formula	space group	method	volume [Å3/atom]
AlAs2In2N	P-3m1	OFR2	17.7